DFT results

compound & space group & case & theory & result \\
\hline
orthorhombic BiAu$_3$(100) & Pmmn, #59 & 7.0 Å film & MS2 & density of states within about 0.2 eV of the Fermi level 0.433 states/eV per atom \\
orthorhombic GeSi$_3$(100) & Pmn2$_1$, #31 & 7.8 Å film, hydrogen-capped & PBEsol & distance between the film's outermost nuclei other than H 5.817 Å; shortest distance between two atoms other than H 2.340 Å \\
hexagonal AlBaSi(11$\bar{2}$0) & P$\bar{6}$m2, #187 & 10.7 Å film & SCAN & work function 3.18 eV \\
rhombohedral CdPbSeTe(11$\bar{2}$0) & R3m, #160 & 8.7 Å film & PET-MAD-S 1.6 (machine-learned potential) & surface energy 0.23 J/m² \\